First-principles data

PBE run on K4CdAs2 in R-3m finished: mh* (harmonic average over directions) = 1.948 mₑ
TPSS run on InScZnO4 in R3m (remark: doubtful) finished: mh* (harmonic average over directions) = 1.857 mₑ